First-principles data

[r²SCAN] cubic PbCo16Ti7Ge8 [Fm-3m]: shear modulus = 84 GPa, Young's modulus = 219 GPa
[r²SCAN] tetragonal K2SiTe5 [I4/mcm]: shear modulus = 10 GPa, Young's modulus = 26 GPa
[GGA-PBEsol] orthorhombic SnCu2Tl2S4 [Ibam]: shear modulus = 13 GPa, Young's modulus = 35 GPa
[r2SCAN+U] triclinic Ir8FeNi7La16O48 [P-1]: shear modulus = 49 GPa, Young's modulus = 134 GPa
[GGA-PBEsol] Ce3NpO8 [R-3m]: shear modulus = 83 GPa, Young's modulus = 219 GPa
[GGA-PBEsol] mullite-type Ga4Bi2O9: shear modulus = 52 GPa, Young's modulus = 131 GPa
[r2SCAN+rVV10] tetragonal Al2Ba3O6 [I4/mmm]: shear modulus = 55 GPa, Young's modulus = 142 GPa
[r²SCAN] triclinic WZr15O32 [P1]: shear modulus = 93 GPa, Young's modulus = 242 GPa
[r2SCAN+rVV10] orthorhombic Cu3Ca2O5 [Cmmm]: shear modulus = 57 GPa, Young's modulus = 150 GPa
[GGA-PBEsol] tetragonal HfGeSe [P4/nmm]: shear modulus = 81 GPa, Young's modulus = 198 GPa
[r²SCAN] hexagonal Ga2Pt3La [P6/mmm]: shear modulus = 74 GPa, Young's modulus = 192 GPa
[r2SCAN+U] triclinic Cs3PbCu4S8O32 [P1]: shear modulus = 17 GPa, Young's modulus = 43 GPa
[r²SCAN] monoclinic InHgCuTe3 [Cm]: shear modulus = 18 GPa, Young's modulus = 49 GPa
[r2SCAN+rVV10] orthorhombic Cu2GeSeS2 [Imm2]: shear modulus = 34 GPa, Young's modulus = 89 GPa
[r²SCAN] orthorhombic Al2Rh5As [Pbam]: shear modulus = 86 GPa, Young's modulus = 228 GPa
[r²SCAN] tetragonal Ni5Co2Li [P4/mmm]: shear modulus = 86 GPa, Young's modulus = 222 GPa
[r2SCAN+rVV10] monoclinic aluminum oxide (Al2O3) [Cc]: shear modulus = 35 GPa, Young's modulus = 92 GPa [experiment: Al2O3 (corundum, R-3c): Young's modulus = 400 GPa (ceramic, sintered); Al2O3 (phase not stated): shear modulus = 163 GPa (polycrystal, 298 K)]
[r²SCAN] Ca6Pd5 [Immm]: shear modulus = 22 GPa, Young's modulus = 57 GPa
[r²SCAN] monoclinic Ti15Hf8AuO48 [Cm]: shear modulus = 71 GPa, Young's modulus = 188 GPa
[r²SCAN] SmZnGe [P63/mmc]: shear modulus = 60 GPa, Young's modulus = 146 GPa
[r²SCAN] hexagonal Ni9NbSc2 [P6_3/mmc]: shear modulus = 83 GPa, Young's modulus = 217 GPa
[r2SCAN+rVV10] monoclinic RhSrSb [P2_1/c]: shear modulus = 22 GPa, Young's modulus = 59 GPa
[r2SCAN+rVV10] hexagonal Ba3SbBO3 [P6_3/mmc]: shear modulus = 29 GPa, Young's modulus = 73 GPa
[r²SCAN] Mn5Fe [Cmmm]: shear modulus = 58 GPa, Young's modulus = 140 GPa
[r²SCAN] tetragonal LaB5C [P4mm]: shear modulus = 141 GPa, Young's modulus = 341 GPa
[r²SCAN] GdPd3As2 [C2/m]: shear modulus = 39 GPa, Young's modulus = 105 GPa
[r²SCAN] monoclinic SnPtSb [P2/m]: shear modulus = 36 GPa, Young's modulus = 97 GPa
[r2SCAN+rVV10] cubic Pb3GeSe4 [Pm-3m]: shear modulus = 33 GPa, Young's modulus = 83 GPa
[r²SCAN] trigonal Hf2NiN2 [P-3m1]: shear modulus = 29 GPa, Young's modulus = 82 GPa
[r2SCAN+rVV10] orthorhombic ZnRhGd [Pnma]: shear modulus = 33 GPa, Young's modulus = 89 GPa
[GGA-PBEsol] UOs2Si2 [I4/mmm]: shear modulus = 91 GPa, Young's modulus = 239 GPa
[r2SCAN+rVV10] Hf9Mo4Co [P63/mmc]: shear modulus = 56 GPa, Young's modulus = 149 GPa